Computed values

Calculations on BaMg₂P₂ [P-3m1] with DFT-PBE yield a polycrystalline shear modulus in the Voigt-Reuss-Hill approximation of 37.83 GPa, an E_VRH of 91.10 GPa, a C11 of 97.71 GPa, a C12 of 27.65 GPa and a C13 of 27.17 GPa. With PET-OMat-S (machine-learned potential), we obtain for TiVO4 [Pc] a polycrystalline shear modulus in the Voigt-Reuss-Hill approximation of 97.08 GPa and an E_VRH of 246.3 GPa. Calculations on TaTi₃Si₄ [Pmmm] with PET-MAD-S 1.6 (machine-learned potential) yield a polycrystalline shear modulus in the Voigt-Reuss-Hill approximation of 61.81 GPa, an E_VRH of 161.6 GPa, a polycrystalline Poisson's ratio ν (Hill average) of 0.307, a polycrystalline longitudinal elastic wave velocity vl of 6.010 km s⁻¹, a transverse acoustic velocity vT in polycrystalline form of 3.172 km s⁻¹ and a Debye temperature (elastic) of 430.4 K. Calculations on Hf₄AlN₃ [P6₃/mmc] with PET-MAD-S 1.6 (machine-learned potential) yield a polycrystalline shear modulus in the Voigt-Reuss-Hill approximation of 120.9 GPa, an E_VRH of 296.0 GPa, a C11 of 329.5 GPa, a C12 of 94.76 GPa, a C13 of 120.6 GPa and a C33 of 277.6 GPa. With PET-OMat-S (machine-learned potential), we obtain for AlLa [Pm-3m] a polycrystalline shear modulus in the Voigt-Reuss-Hill approximation of 29.99 GPa, an E_VRH of 74.87 GPa, a C11 of 70.04 GPa, a C12 of 39.36 GPa, a C44 of 46.87 GPa and a polycrystalline Poisson's ratio ν (Hill average) of 0.248. Calculations on LiScCoH5 [P4/nmm] with PET-OMat-S (machine-learned potential) yield a polycrystalline shear modulus in the Voigt-Reuss-Hill approximation of 34.98 GPa, an E_VRH of 86.06 GPa, a C11 of 112.1 GPa, a C12 of 49.15 GPa, a C13 of 22.42 GPa and a C33 of 80.61 GPa. Calculations on ScInN₂ [C2/m] with PET-MAD-S 1.6 (machine-learned potential) yield a polycrystalline shear modulus in the Voigt-Reuss-Hill approximation of 118.5 GPa and an E_VRH of 295.1 GPa. With PET-OMat-S (machine-learned potential), we obtain for Ge₈SiC [Imm2] a polycrystalline shear modulus in the Voigt-Reuss-Hill approximation of 48.92 GPa, an E_VRH of 119.0 GPa, a polycrystalline Poisson's ratio ν (Hill average) of 0.216, a HV (empirical estimate) of 7.387 GPa, a polycrystalline longitudinal elastic wave velocity vl of 5.217 km s⁻¹ and a transverse acoustic velocity vT in polycrystalline form of 3.141 km s⁻¹. Calculations on SnGe₂SiO₈ [Cmm2] with PET-OMat-S (machine-learned potential) yield a polycrystalline shear modulus in the Voigt-Reuss-Hill approximation of 118.0 GPa and an E_VRH of 297.0 GPa. With DFT-PBE, we obtain for elpasolite cesium lithium lanthanum chloride a polycrystalline shear modulus in the Voigt-Reuss-Hill approximation of 7.79 GPa, an E_VRH of 20.45 GPa, a C11 of 25.67 GPa, a C12 of 14.40 GPa and a C44 of 9.68 GPa. Calculations on ScSbO₄ [I-4] with DFT-r2SCAN yield a polycrystalline shear modulus in the Voigt-Reuss-Hill approximation of 5.37 GPa, an E_VRH of 13.08 GPa, a C11 of 23.25 GPa, a C12 of -7.18 GPa and a C13 of 4.48 GPa. Calculations on Sn3Pb6Si [R3m] with PET-OMAD-S (machine-learned potential) yield a polycrystalline shear modulus in the Voigt-Reuss-Hill approximation of 12.12 GPa, an E_VRH of 32.56 GPa, a C11 of 51.11 GPa, a C12 of 25.73 GPa, a C13 of 24.57 GPa and a C33 of 59.19 GPa.